Simulation summary

crystal, symmetry, case, theory, result
rock-salt MgSe, Fm-3m, "-3% biaxial strain in the (001) plane, other dimensions held", DFT (r2SCAN), nearest-neighbor distance averaged over all atoms 2.650 angstrom; smallest first-neighbour distance of magnesium 2.650 angstrom; distance from magnesium to the furthest atom in its first coordination sphere 2.732 angstrom
Ag1 Au1 Ca1 Cd1 Mg1, "C222₁, no. 20", cell parameters taken from CaMgAgAuZn, hybrid DFT (HSE06), theoretical E_gap 0.00 eV